DFT results

Within AM05, YTiNi4Ga2 (P-6m2) (on the lattice of YScNi4Ga2) is found to have a density of states within about 0.2 eV of the Fermi level of 0.766 states/eV per atom.

Within PBEsol, coesite (silicon dioxide) (C2/c) (-1.2% (100) biaxial strain) is found to have a static dielectric constant of 5.4. Experimentally, unstrained SiO2 (amorphous, fused silica) has a static permittivity of 3.75 (293 K).

Cd4SSeTe2 (I-42m) was studied in r2SCAN, where its mean electron effective mass equals 0.10 m_e.

CuNbPt2 (P4/mmm) was studied in PBEsol+SOC, where its density of states within about 0.2 eV of the Fermi level equals 1.267 states/eV per atom.

Cu2S2Se2SiZn (Fmm2) (-3% (001) biaxial strain) was studied in HSE06, where its lattice constant a equals 7.338 Å, its lattice constant b equals 7.466 Å, its lattice constant c equals 11.28 Å, its density equals 4.758 g/cm³, its mean distance to the nearest neighbour equals 2.241 Å and its shortest distance from Zn to its first shell of neighbours equals 2.360 Å.

Within r2SCAN, Al2CuNi (P4/mmm) (in the unit cell of NiPtAl2) is found to have a mean distance to the nearest neighbour of 2.586 Å and a mean distance from the Cu site to its 14 nearest neighbours of 2.755 Å.

Within r2SCAN, CaCdH6Ru (Cm) is found to have a mean distance from the Ca site to its 10 nearest neighbours of 2.472 Å.

Within HSE06, Be2LiNaP2 (P-3m1) (in the unit cell of NaLiBe2As2) is found to have a theoretical band gap of 2.42 eV.

Within r2SCAN, AgBr5Li4 (R3m) is found to have a mean electron effective mass of 0.53 m_e.

Ba3CaFe2Se9 (P3m1) was studied in rMS-RPBEl (remark: not the ground state; doubtful: it includes the strain energy of another functional's geometry), where its formation energy equals -0.95 eV/atom.

Within r2SCAN+rVV10, ordered WSe1.25Te0.75 (P3m1) (under uniaxial strain of +1% in the [1-100] direction) is found to have an energy relative to the unstrained cell of 1.167 meV/atom and a uniaxial stress, positive in tension of 1.659 GPa.

In3Ni2 (P-3m1) was studied in r2SCAN+rVV10, where its density of states within about 0.2 eV of the Fermi level equals 0.309 states/eV per atom.

ordered Cd0.5Hg0.5Se (P3m1) ((4,4) superlattice) was studied in r2SCAN (remark: doubtful), where its mean lattice thermal conductivity at 300 K equals 0.895 W/(m K), its lattice thermal conductivity along the c axis at 300 K equals 0.733 W/(m K) and its mean lattice thermal conductivity at 300 K with a single isotope of each element equals 0.901 W/(m K).

Hg6S2Se5Zn (R3m) (+1.12% shear deformation between [0001] and [1-100]) was studied in r2SCAN (remark: without LO-TO splitting), where its highest zone-center phonon frequency equals 259 cm-1.

Within MACE-MPA-0 (machine-learned potential), C3Ga4 (R-3m) (in the unit cell of Al4C3) (remark: without LO-TO splitting) is found to have a highest zone-center phonon frequency of 636 cm-1.

RhTiZn (P4mm) was studied in HISS, where its density of states within about 0.2 eV of the Fermi level equals 0.182 states/eV per atom.